First-principles data

DFT-r2SCAN predicts that NaInTe$_{2}$ (I4/mcm) has a density of 5.14 g/cm³, an energy relative to competing phases of 9 meV atom⁻¹ and a cohesive energy of 2.75 eV atom⁻¹. DFT-PBE predicts that AgCuF$_{6}$ (R$\bar{3}$) has an atomic volume of 14.1 A^3/atom. DFT-r2SCAN gives Cs$_{2}$Co$_{2}$Sn$_{3}$O$_{10}$ (C2/m) an elastic shear modulus of 63 GPa and a modulus of elasticity of 162 GPa. DFT-HSE06 gives BaBiO$_{3}$ (I4/m) a calculated E$_{gap}$ of 0.63 eV. DFT-r2SCAN gives LiBH4 (P63mc) a formation energy per atom of -0.33 eV atom⁻¹. Experimentally, LiBH4 (Pnma) has a formation enthalpy of -186.6 kJ/mol (298 K). DFT-r2SCAN gives K4La7Cl25 (P21/m) a magnetic moment of 0.00 μB per atom. G0W0 from r2SCAN gives BaMg(SO$_{4}$)$_{2}$ (P$\bar{3}$) a minimum direct G0W0 band gap (r2SCAN starting point) of 9.93 eV and a smallest vertical gap minus band gap by single-shot GW on r2SCAN orbitals of 0.26 eV. DFT-r2SCAN gives RbTaO3 (P4mm) a bulk modulus B$_{0}$ of 66 GPa. DFT-PBE gives Mg$_{2}$(H$_{2}$PO$_{2}$)$_{3}$(OH) (C2) a magnetic moment of 0.00 μB per atom. DFT-r2SCAN gives AgPaF6 (R-3m) a density of 5.96 g/cm³, an energy relative to competing phases of 66 meV atom⁻¹ and a cohesive energy of 5.07 eV atom⁻¹. evGW0 predicts that NaTaN2 (R-3m) has a calculated E$_{gap}$ of 2.24 eV. DFT-PBE gives La$_{2}$Co$_{3}$ (Cmce) a calculated E$_{gap}$ of 0.00 eV. r2SCAN+rVV10 gives Cs2NaSbCl6 double perovskite a formation energy per atom of -1.87 eV atom⁻¹. r2SCAN+rVV10 predicts that Rb2CuAuCl6 (I4/mmm) has an atomic volume of 25.6 A^3/atom. DFT-PBE predicts that K2Dy4Cu4S9 (C2/m) has a formation energy per atom of -1.44 eV atom⁻¹. r2SCAN+U gives NiF3 (Fd-3m) a largest atomic magnetic moment of 1.11 μ_B, a modulus of the electron spin polarization P(E$_{F}$) of 100 % and an energy by which FM order is favored over the best competing order of 5 meV per magnetic atom. DFT-r2SCAN predicts that Sr(SCN)$_{2}$ (C2/c) has a magnetic moment of 0.00 μB per atom. DFT-PBE predicts that CaZrGeO5 (P-1) has a density of 4.30 g/cm³, an energy relative to competing phases of 4 meV atom⁻¹ and a cohesive energy of 6.15 eV atom⁻¹. DFT-r2SCAN predicts that Na$_{3}$MoO$_{3}$F$_{3}$ (R3) has an elastic shear modulus of 26 GPa and a modulus of elasticity of 68 GPa. DD-r2SCANH gives KMgBe$_{3}$F$_{9}$ (R3) a smallest vertical gap relative to the band gap E$_{g}$, both from DD-r2SCANH of 0.06 eV. DFT-HSE06 predicts that Cs$_{3}$BiF$_{6}$ (Fm$\bar{3}$m) has a calculated min. direct gap of 6.06 eV. a test of r2SCAN+U's magnetic order (no splitting calculated) predicts that BaMo$_{2}$(PO$_{4}$)$_{3}$ (Cc) has an average altermagnetic spin splitting (HSE06) of 0.000 eV. DFT-PBE predicts that Ta$_{5}$B$_{2}$P (I4/mcm) has an atomic volume of 13.8 A^3/atom. DFT-r2SCAN predicts that BaPtSb (Pnma) has a formation energy per atom of -0.97 eV atom⁻¹. DFT-r2SCAN predicts that AgPb$_{2}$ReO$_{6}$ (P$\bar{1}$) has a formation energy per atom of -1.36 eV atom⁻¹. DFT-PBE gives Cs2BaEuBr6 (P21/c) an atomic volume of 44.2 A^3/atom. r2SCAN+rVV10 gives CuCl (Cmme) a density of 3.91 g/cm³, an energy relative to competing phases of 74 meV atom⁻¹ and a cohesive energy of 3.28 eV atom⁻¹. Measurements on CuCl (F-43m) find a cohesive energy of 144.4 kcal/mol (298 K). Measurements on CuCl (nantokite, F-43m) find a density of 4.14 g/cm³ (measured specific gravity). r2SCAN+rVV10 gives LaOsBe12 (Fm-3c) a density of 4.67 g/cm³, an energy relative to competing phases of 218 meV atom⁻¹, a cohesive energy of 4.23 eV atom⁻¹ and a total DOS at the Fermi energy of 0.46 per eV per atom. DFT-r2SCAN predicts that cubic GaV$_{4}$S$_{8}$ has a density of 3.85 g/cm³, an energy relative to competing phases of -19 meV atom⁻¹, a cohesive energy of 4.61 eV atom⁻¹ and a total DOS at the Fermi energy of 0.21 per eV per atom. DFT-PBE predicts that CaLa$_{2}$Co$_{6}$ (I4$_{1}$/amd) has a largest atomic magnetic moment of 1.18 μ_B, a spontaneous magnetization of 0.43 T, a modulus of the electron spin polarization P(E$_{F}$) of 60 % and an energy by which FM order is favored over the best competing order of 27 meV per magnetic atom. DFT-PBE predicts that LuHfTaO$_{6}$ (Pc) has an energy relative to competing phases of 37 meV atom⁻¹. DFT-HSE06 predicts that RbAlF$_{4}$ (P$\bar{6}$2m) has a calculated min. direct gap of 9.47 eV.